Task: estimate the PBEsol result for a perfect crystal of hcp Ru (pulled normal to (21-30) at 0 K with the lateral lattice held and no shear, in its smallest cell, which allows no slip, tension positive).
Answer: normal stress at 18% strain 48.0 GPa, normal stress at 19.5% strain 48.1 GPa, normal stress at 20.25% strain 48.0 GPa, normal stress at 21% strain 47.9 GPa, normal stress at 24% strain 46.7 GPa and normal stress at 27% strain 45.1 GPa

Q: What does PBEsol give for a perfect crystal of fcc Cu (pulled normal to (771) at 0 K with the lateral lattice held and no shear, in its smallest cell, which allows no slip, tension positive)?
A: The normal stress at 36% strain is 23.0 GPa, the normal stress at 36.75% strain is 23.0 GPa, the normal stress at 37.5% strain is 23.0 GPa, the normal stress at 39% strain is 22.9 GPa, the normal stress at 42% strain is 22.8 GPa and the normal stress at 45% strain is 22.7 GPa.